Computed values

IrO6PoRb (P312), neutral point defect Po_i, 27-atom simulation cell
functional: DFT (PBEsol)
net spin moment of the cell: 2 μB
largest spin moment on one atom: 0.316 μB

Na2LiTaS4 (P-42m), neutral Li vacancy, 32-atom cell, from the pure elements
functional: SevenNet-0 (machine-learned potential)
defect formation energy: 2.67 eV

Rh2W (I4_1/amd), (001) slab, film 17.2 angstroms in thickness
functional: DFT (r2SCAN)
surface energy: 3.34 J/m2

CrFeSi (F-43m), (110) surface, 13.1 Å film
functional: DFT-LDA
work function: 4.92 eV

TaW4Zr (P6_3mc)
functional: rMS-RPBEl
remark: doubtful: it includes the strain energy of another functional's geometry
energy of mixing from TaW2 and ZrW2 in the P63/mmc structure: -5.877 meV/atom

OSc3Zr (Cm), neutral point defect V_Zr (12-fold site), 30-atom simulation cell
functional: DFT-LDA
density of states within about 0.4 eV of the Fermi level: 1.125 states/eV per atom

HfZrCN (P3m1), (11-20) surface, 6.4 Å film
functional: r²SCAN+SOC
remark: doubtful: it includes the strain energy of another functional's geometry
surface energy: 2.89 J/m2

GaInP2 (P3m1), (11-20) slab, film 8.0 angstroms in thickness
functional: DFT (PBEsol)
ionization energy: 5.44 eV

AlB2 (P6/mmm), (10-11) slab, film 14.2 angstroms in thickness
functional: SCAN+rVV10
remark: doubtful: it includes the strain energy of another functional's geometry
surface energy: 1.74 J/m2

ClNa, (001) slab, film 5.6 angstroms in thickness
functional: DFT (PBEsol)
ionization energy: 6.82 eV
expt.: ClNa (Fm-3m): ionisation energy 8.54 eV (photoelectric threshold)

Mn4Co5Ni (P4/mmm)
functional: DFT (PBEsol)
energy of formation: 0.07 eV/atom

GeRu5Si4 (P4/mmm)
functional: DFT (r2SCAN)
lattice constant a: 2.932 Å
lattice constant c: 14.70 Å
density: 9.068 g/cm³
mean distance to the nearest neighbour: 2.531 Å
shortest distance between two atoms: 2.519 Å

NiCu5Al4 (P3m1)
functional: DFT (PBEsol)
density of states within about 0.4 eV of the Fermi level: 0.501 states/eV per atom

ClSV (C2/m)
functional: DFT (r2SCAN)
density of states within about 0.2 eV of the Fermi level: 0.536 states/eV per atom

I2La2O8Sb3Y (I4mm)
functional: DFT (PBEsol)
computed band gap: 1.25 eV

CoSe4Ti2 (C2/m), (001) slab, film 10.7 angstroms in thickness
functional: DFT (r2SCAN)
density of states within about 0.2 eV of the Fermi level: 0.322 states/eV per atom
spin polarisation near the Fermi level: 13.66 %
largest spin moment on one atom: 1.854 μB

OTeZr (P4/nmm), ultrathin sheet, 1 ML
functional: HSE06+D3
cleavage energy: 0.29 J/m2

AgAlTe4Zn2 (I-42m)
functional: DFT (r2SCAN)
lattice constant a: 6.232 Å
lattice constant c: 12.19 Å

Mo3S4Se6W2 (Cm), ultrathin sheet, 1 ML
functional: r²SCAN+D3(BJ)-ATM
remark: doubtful: it includes the strain energy of another functional's geometry
energy of formation: -0.78 eV/atom

AtBa2N2 (C2/c)
functional: rev-vdW-DF2
computed band gap: 0.00 eV

Mg2PtSn (P6_3/mmc), (0001) slab, film 12.6 angstroms in thickness
functional: mTASK
remark: doubtful
density of states within about 0.2 eV of the Fermi level: 0.240 states/eV per atom

Ni3Pd (C2/m), (010) slab, film 7.7 angstroms in thickness
functional: DFT (r2SCAN)
surface energy: 2.13 J/m2

alpha-N4Si3, point defect Re_Si (site 1 of 2), sublattice concentration 1/12
functional: vdW-DF
net spin moment of the cell: 1 μB
largest spin moment on one atom: 0.677 μB

Au2Nb (Cmcm), (001) slab, film 12.0 angstroms in thickness
functional: DFT (r2SCAN)
surface energy: 1.12 J/m2

AuInMg, thin (110)-oriented layer, approx. thickness 9 Å, Hg instead of the outermost Au
functional: hybrid DFT (HSE06)
density of states within about 0.2 eV of the Fermi level: 0.421 states/eV per atom

Bi5S8 (F-43m), neutral point defect V_Bi (6-fold site), 26-atom cell, Bi-rich growth conditions
functional: hybrid DFT (HSE06)
remark: doubtful: it includes the strain energy of another functional's geometry
defect formation energy: 4.04 eV

Al3IrRu2Sc3 (P-62m), (10-10) slab, film 17.6 angstroms in thickness
functional: rev-vdW-DF2
work function: 3.55 eV

CdMgSSe (Cm), (010) slab, film 10.4 angstroms in thickness
functional: r²SCAN+D4
ionization energy: 6.33 eV

Ag4GeSb3Te8 (R-3m), point defect Se_Te (next to 3 Ag and 3 Sb), sublattice concentration 1/16
functional: hybrid DFT (HSE06)
substitution energy: -0.15 eV

AsIn4PSb2 (Amm2)
functional: DFT (PBEsol)
bulk modulus: 50 GPa

F6LiNb (R-3), point defect O_F, with 4.17% oxygen
functional: PBE0@PBE
remark: doubtful
computed widest gap near the Fermi level: 4.312 eV

Ir3Ti4 (P6_3/m), neutral point defect Ir_Ti (next to 5 Ir and 7 Ti), 28-atom simulation cell
functional: DFT (PBEsol)
density of states within about 0.4 eV of the Fermi level: 0.695 states/eV per atom